triclinic Ag₂Cr₂O₇ (silver(I) dichromate) in P1̄, triclinic, W-for-Cr substitution (WCr) (site 1 of 2), 1/8 substitution by BLYP (remark: doubtful: it includes the strain energy of another functional's geometry) => substitution energy -1.2 eV
orthorhombic ZrO₂ (zirconium dioxide) in Pca2₁, orthorhombic, Pt-for-Zr substitution (PtZr), 1/16 substitution by r2SCAN => substitution energy 10.2 eV
C11b Cr2Al in I4/mmm, Ir substituting for Cr, 1 in 18 by r2SCAN => substitution energy -1.5 eV
hexagonal InBi (indium bismuthide) in P6̄m2, hexagonal, Ge-for-In substitution (GeIn), 1/18 substitution by r2SCAN+SOC (remark: doubtful) => substitution energy 0.7 eV